Crystal, System, Method, Remark, net Ru deposition per ALD cycle at 100 °C [atoms/nm²]
Ru(CH2CHCHCH2)(PhEt)/purge/HCOOH/purge sequence for thermal Ru ALD on Ru(0001), "doses: 10 Pa for 2 s then 100 Pa for 10 s, with 5 s purges, PhEt: ethylbenzene", a mean-field microkinetic model on optB88-vdW//rev-vdW-DF2 (worse than guessing on published processes), "this model missed its lab check; the precursor already loosens a ligand as it lands; the model has no sink for the precursor's carbon, so any that stays limits growth; no growth of Ru, with solid C favoured; that may be false, as this functional puts deposition too far uphill; not yet steady", 0.00